First-principles data

According to DFT (r2SCAN), Mg2Mn2Nb2O9 (P-3c1) has a ρ of 4.85 g/cm³, an E_compound − E_competing phases of -3 meV/atom and a cohesive energy (E_coh) of 5.94 eV/atom.

At the G0W0 with spin-orbit coupling level, Zn3BeS4 (I-42m) shows a computed VBM–CBM gap of 4.45 eV.